Computed values

| Formula | System | Method | Remark | ⁷¹Ga quadrupolar coupling constant C_Q [MHz] | EFG asymmetry parameter η |
|---|---|---|---|---|---|
| amorphous In-Ga oxide (In:Ga = 1:2) | Ga atom (neighbours O at 1.84, 1.99, 2.12 and 2.15 Å; H at 1.58 Å; nearest metal Ga at 2.94 Å; 1.58 Å from the defect) at an O vacancy holding one H (charge +1; as H on metal; the missing O was bonded to 3 Ga; nearest metals Ga at 1.9 Å, Ga at 2.3 Å, Ga at 2.7 Å, Ga at 2.9 Å and Ga at 2.9 Å) | LAK on r2SCAN geometries | such values missed their lab check; a learned potential made the glass | -39.3 | 0.18 |